Mg2ZrCu4Ge (space group P4/mmm) by OFR2 → density of states within about 0.2 eV of the Fermi level 0.379 states/eV per atom
FePbF6 (space group R-3), on the lattice of FeSnF6 by DFT-r2SCAN → density of states within about 0.2 eV of the Fermi level 0.123 states/eV per atom, spin polarisation near the Fermi level -60.14 %, largest spin moment on one atom 4.038 μB
WNbAs2P2 (space group Cm) by DFT-PBEsol → density of states within about 0.2 eV of the Fermi level 0.403 states/eV per atom, shear modulus (Hill average) 103.2 GPa, Young's modulus (Hill average) 256.4 GPa, Poisson's ratio (Hill average) 0.243, longitudinal speed of sound in a polycrystal 6.013 km/s, transverse speed of sound in a polycrystal 3.506 km/s
Ti2IrAg (space group P4/mmm) by HISS+SOC → density of states within about 0.2 eV of the Fermi level 0.359 states/eV per atom, mean Fermi velocity 2.883 10⁵ m/s
GaAl3N3As (space group R3m) by DFT-r2SCAN → density of states within about 0.2 eV of the Fermi level 0.148 states/eV per atom
Ta2NbGa2 (space group P4/mbm), on the lattice of Ta2NbSi2 by MS-PBEl → density of states within about 0.2 eV of the Fermi level 0.342 states/eV per atom
V6Mo (space group R-3), +3% biaxial strain in the (0001) plane by DFT-PBEsol → density of states within about 0.2 eV of the Fermi level 1.463 states/eV per atom, energy relative to the unstrained cell 13.33 meV/atom, mean in-plane stress, positive in tension 5.084 GPa
V2Tl (space group I4/mmm), on the lattice of Nb2Tl by rSCAN → density of states within about 0.2 eV of the Fermi level 0.878 states/eV per atom, mean Fermi velocity 3.065 10⁵ m/s
InAlPSb (space group R3m) by SCAN → density of states within about 0.2 eV of the Fermi level 0.037 states/eV per atom
Na2HgF5 (space group P4/mmm) by r2SCAN+SOC → density of states within about 0.2 eV of the Fermi level 0.544 states/eV per atom
Au4ZnGe2 (space group P4/mmm) by DFT-r2SCAN → density of states within about 0.2 eV of the Fermi level 0.238 states/eV per atom
Sc4SnN2S (space group P-6m2) by HSEsol → density of states within about 0.2 eV of the Fermi level 0.269 states/eV per atom